DFT results

ClF [P2₁/c] by r2SCAN+rVV10 -> mean Bader basin volume (Cl) 21.8 Å³, mean Bader basin volume (F) 13.6 Å³
zirconium nickel sulfide Zr₆NiS₂ [P6̄2m] by DFT-r2SCAN -> mean Bader basin volume (Zr) 17.3 Å³, mean Bader basin volume (Ni) 19.1 Å³, mean Bader basin volume (S) 21.5 Å³
Na2ZnHf2Se6 [C2/m] by r2SCAN+rVV10 -> mean Bader basin volume (Na) 9.4 Å³, mean Bader basin volume (Zn) 12.3 Å³, mean Bader basin volume (Hf) 13.1 Å³, mean Bader basin volume (Se) 34.2 Å³
Y2Zn5Al3 [P-4m2] by DFT-r2SCAN -> mean Bader basin volume (Y) 16.9 Å³, mean Bader basin volume (Zn) 19.3 Å³, mean Bader basin volume (Al) 17.6 Å³
CaSSeSn [Pmm2] by r2SCAN+rVV10 -> mean Bader basin volume (Ca) 13.9 Å³, mean Bader basin volume (Sn) 22.9 Å³, mean Bader basin volume (Se) 34.7 Å³, mean Bader basin volume (S) 29.7 Å³
TiV2Pd9 [P4/mmm] by DFT-r2SCAN -> mean Bader basin volume (Ti) 9.5 Å³, mean Bader basin volume (V) 10.2 Å³, mean Bader basin volume (Pd) 16.2 Å³
Ba2Au [C2/m] by r2SCAN+rVV10 -> mean Bader basin volume (Ba) 43.3 Å³, mean Bader basin volume (Au) 43.6 Å³
C₂CuF₆O₆S₂ [P1̄] by r2SCAN+rVV10 -> mean Bader basin volume (Cu) 8.9 Å³, mean Bader basin volume (C) 3.2 Å³, mean Bader basin volume (S) 4.9 Å³, mean Bader basin volume (O) 14.8 Å³, mean Bader basin volume (F) 15.3 Å³
YIrSi3 [I4mm] by DFT-r2SCAN -> mean Bader basin volume (Y) 14.9 Å³, mean Bader basin volume (Ir) 26.8 Å³, mean Bader basin volume (Si) 14.5 Å³
SrCaZn₂In₂ intermetallic [P3̄m1] by DFT-r2SCAN -> mean Bader basin volume (Sr) 21.9 Å³, mean Bader basin volume (Ca) 14.1 Å³, mean Bader basin volume (Zn) 25.0 Å³, mean Bader basin volume (In) 33.6 Å³
aluminum chromium selenide AlCrSe₃ [P2₁/m] by r2SCAN+rVV10 -> mean Bader basin volume (Al) 6.4 Å³, mean Bader basin volume (Cr) 10.8 Å³, mean Bader basin volume (Se) 33.3 Å³
titanium zinc antimonide Ti₆ZnSb₂ [P6̄2m] by DFT-r2SCAN -> mean Bader basin volume (Ti) 13.2 Å³, mean Bader basin volume (Zn) 22.0 Å³, mean Bader basin volume (Sb) 30.1 Å³
YSc₃Ni₄ intermetallic [R3̄m] by DFT-r2SCAN -> mean Bader basin volume (Y) 15.2 Å³, mean Bader basin volume (Sc) 11.1 Å³, mean Bader basin volume (Ni) 21.0 Å³
C₁₄H₁₃PS [P2₁] by r2SCAN+rVV10 -> mean Bader basin volume (C) 11.2 Å³, mean Bader basin volume (H) 6.5 Å³, mean Bader basin volume (P) 7.3 Å³, mean Bader basin volume (S) 37.9 Å³
hafnium manganese boride Hf₂MnB₂ [P4/mbm] by DFT-r2SCAN -> mean Bader basin volume (Hf) 12.1 Å³, mean Bader basin volume (Mn) 13.8 Å³, mean Bader basin volume (B) 11.7 Å³
ZrMnAl [Amm2] by DFT-r2SCAN -> mean Bader basin volume (Zr) 16.8 Å³, mean Bader basin volume (Mn) 18.1 Å³, mean Bader basin volume (Al) 16.9 Å³